{"compound": "K4IClBr2", "space_group": "#82", "method": "GW (G0W0 from r2SCAN)", "theoretical VBM–CBM gap [eV]": 6.80}
{"compound": "HfZrTaNb5S12", "space_group": "#1", "method": "DFT (PBEsol)", "remark": "doubtful: the gap is so narrow that the bands may be inverted", "average electron effective mass [mₑ]": 0.42}
{"compound": "HfAuIn", "space_group": "#216", "method": "rSCAN", "average electron effective mass [mₑ]": 0.35}
{"compound": "GaSc3AlN5", "space_group": "#1", "method": "PET-MAD-S 1.6 (machine-learned potential)", "V/N [Å^3/atom]": 13.0}
{"compound": "Nb5Co", "space_group": "#123", "method": "HSEsol", "theoretical VBM–CBM gap [eV]": 0.00}
{"compound": "TiTaNbIr", "space_group": "#216", "system": "ε_biax = -0.5% in the (001) plane", "method": "r2SCAN meta-GGA", "V/N [Å^3/atom]": 16.1}
{"compound": "CuSnTe2", "space_group": "R-3m", "method": "DFT (PBEsol)", "V/N [Å^3/atom]": 24.4}
{"compound": "Y2In3Ga3N8", "space_group": "#156", "method": "r2SCAN meta-GGA", "theoretical VBM–CBM gap [eV]": 0.90}
{"compound": "MgCdGe2P4", "space_group": "#82", "method": "r2SCAN meta-GGA", "E_f [eV atom⁻¹]": -0.29}
{"compound": "Hf2N2Se", "space_group": "#164", "method": "DFT (PBEsol)", "lowest zone-centre optic mode frequency (negative when imaginary) [cm^-1]": 115.9, "κl,avg (300 K) [W/(m·K)]": 15.90, "300 K lattice thermal conductivity (LTC) transverse to the c axis [W/(m·K)]": 19.79, "lattice thermal conductivity κL along c at 300 K [W/(m·K)]": 8.140, "mean κ_lat of the monoisotopic crystal at T = 300 K [W/(m·K)]": 17.43}
{"compound": "Ba5Ca3Cd2", "space_group": "P1", "method": "WC", "electronic density of states near the Fermi level (within about 0.4 eV) [states/eV per atom]": 1.269}
{"compound": "CdZn4S3Te2", "space_group": "#160", "system": "at a pressure of 1 GPa", "method": "HSE06 hybrid DFT", "volume change [%]": -1.662}